Calculated properties

DD-r²SCAN gives Nb on Hf's site next to a vacancy of O in monoclinic HfO2 (space group P21/c) (on the O site with 4 Hf neighbours at a mean 2.20 Å, net spin 1 μB at charge -2 and 2 μB at charge -3, in a metastable form at charge -3) (remark: such barriers missed their lab check, and real ones can be far lower) a classical electron capture barrier at charge -2 from the configuration coordinate diagram of 0.07 eV.
r2SCAN meta-GGA predicts that Cu(Si) in 4H-CSi (at the h site of Si, total magnetic moment 2 μ_B for q = -1 and 1 μ_B for q = -2) (remark: from an extrapolated curve; such barriers missed their lab check, and real ones can be far lower) has a classical electron capture barrier at charge -1 from the configuration coordinate diagram of 0.51 eV and an E_b,p (classical, CC diagram, q = -2 before capture) of 2.07 eV.
DD-r²SCAN gives N(Ga) in hexagonal GaN (net spin moment: 1 μB for charge +1, 0 μB for charge 0) (remark: from an extrapolated curve; such barriers missed their lab check, and real ones can be far lower) an E_b,p (classical, CC diagram, q = 0 before capture) of 1.27 eV.
HISS gives the (V(Si) + Sb(Si)) complex in c-Si (net spin moment: 0 μB for charge +1, 1 μB for charge 0) (remark: the spin is unsure; such barriers missed their lab check, and real ones can be far lower) an E_b,p (classical, CC diagram, q = 0 before capture) of 0.06 eV and a Marcus hole-capture barrier, q = 0 of 0.04 eV.
r2SCAN meta-GGA gives the (Hᵢ + P(Si)) complex in β-N₄Si₃ (net spin moment: 1 μB for charge -1, 0 μB for charge -2) (remark: it has rearranged away from the named sites; one charge is never the lowest (negative U); such barriers missed their lab check, and real ones can be far lower) a classical electron capture barrier at charge -1 from the configuration coordinate diagram of 0.02 eV, a Marcus activation energy for electron capture by the defect in charge state -1 of 0.01 eV and a Marcus hole-capture barrier, q = -2 of 1.08 eV.
HISS gives Liᵢ in low quartz (O₂Si) (net spin moment: 1 μB for charge 0, 0 μB for charge -1) (remark: one charge is never the lowest (negative U); one vibration describes it poorly; such barriers missed their lab check, and real ones can be far lower) a classical electron capture barrier at charge 0 from the configuration coordinate diagram of 0.40 eV, a Marcus activation energy for electron capture by the defect in charge state 0 of 0.02 eV and a Marcus hole-capture barrier, q = -1 of 1.87 eV.
HSE06 hybrid DFT predicts that Mn(Si) in zinc-blende Si₀.₅Ge₀.₅ (space group F4̄3m) (chemically ordered alloy, total spin moment of 4 μ_B in the -1 charge state and 5 μ_B in the -2 charge state) (remark: the carrier changes its orbital on the way; from an extrapolated curve; such barriers missed their lab check, and real ones can be far lower) has an E_b,p (classical, CC diagram, q = -2 before capture) of 1.05 eV.
HSE06 hybrid DFT gives Ag(Ga) in beta-Ga₂O₃ (Ga site with O coordination number 6 and average bond distance 2.00 Å, supercell moment 1 μB for charge +1, 2 μB for charge 0) (remark: the host also self-traps holes; from an extrapolated curve; such barriers missed their lab check, and real ones can be far lower) an E_b,p (classical, CC diagram, q = 0 before capture) of 0.01 eV.